Computed values

Tl4Er3 (space group R-3) was studied in r²SCAN, where its superconducting gap variation over the Fermi surface (r2SCAN) equals 21 %, its intrinsic coherence length ξ_0 from r²SCAN equals 93 nm, its intrinsic London penetration depth calculated with r²SCAN equals 85 nm, its λ⟨ω²⟩ (r2SCAN) equals 49 meV² and its ω_log (r2SCAN) equals 5.5 meV.
Within r²SCAN, Zr5N6 (space group C2/m) is found to have a superconducting gap variation over the Fermi surface (r2SCAN) of 23 %, an intrinsic coherence length ξ_0 from r²SCAN of 39 nm, an intrinsic London penetration depth calculated with r²SCAN of 58 nm, a λ⟨ω²⟩ (r2SCAN) of 1294 meV² and an ω_log (r2SCAN) of 31.5 meV.
AgCu4Zr (space group F-43m) was studied in r²SCAN, where its superconducting gap variation over the Fermi surface (r2SCAN) equals 34 %, its intrinsic coherence length ξ_0 from r²SCAN equals 285 nm, its intrinsic London penetration depth calculated with r²SCAN equals 58 nm, its λ⟨ω²⟩ (r2SCAN) equals 162 meV² and its ω_log (r2SCAN) equals 16.3 meV.
GaNiTb (space group Pnma) was studied in r²SCAN, where its superconducting gap variation over the Fermi surface (r2SCAN) equals 45 %, its intrinsic coherence length ξ_0 from r²SCAN equals 237 nm, its intrinsic London penetration depth calculated with r²SCAN equals 72 nm, its λ⟨ω²⟩ (r2SCAN) equals 95 meV² and its logarithmically averaged phonon energy ħω_log equals 9.6 meV.
Within r²SCAN, ZrHf5C4 (space group C2/m) is found to have a superconducting gap variation over the Fermi surface (r2SCAN) of 56 %, an intrinsic coherence length ξ_0 from r²SCAN of 10 nm, an intrinsic London penetration depth calculated with r²SCAN of 107 nm, a λ⟨ω²⟩ (r2SCAN) of 1142 meV² and an ω_log (r2SCAN) of 14.9 meV.
PtLa2 (space group R-3m) was studied in r²SCAN, where its superconducting gap variation over the Fermi surface (r2SCAN) equals 39 %, its intrinsic coherence length ξ_0 from r²SCAN equals 157 nm, its intrinsic London penetration depth calculated with r²SCAN equals 66 nm, its λ⟨ω²⟩ (r2SCAN) equals 51 meV² and its logarithmically averaged phonon energy ħω_log equals 6.7 meV.
Within r²SCAN, TaZr3C4 (space group Pm-3m) is found to have a superconducting gap variation over the Fermi surface (r2SCAN) of 45 %, an intrinsic coherence length ξ_0 from r²SCAN of 452 nm, an intrinsic London penetration depth calculated with r²SCAN of 47 nm, a λ⟨ω²⟩ (r2SCAN) of 983 meV² and an ω_log (r2SCAN) of 30.2 meV.
Within r²SCAN, Tb3Tm (space group I4/mmm) is found to have a superconducting gap variation over the Fermi surface (r2SCAN) of 27 %, an intrinsic coherence length ξ_0 from r²SCAN of 89 nm, an intrinsic London penetration depth calculated with r²SCAN of 62 nm, a λ⟨ω²⟩ (r2SCAN) of 61 meV², an ω_log (r2SCAN) of 7.9 meV and a clean-limit depairing current density of 29 MA/cm².